Computed values

We ran GGA-PBE on the (11-20) facet of hcp aluminum (space group P63/mmc) (10.0 Å thin film) and found that its density of states within about 0.2 eV of the Fermi level is 0.456 states/eV per atom.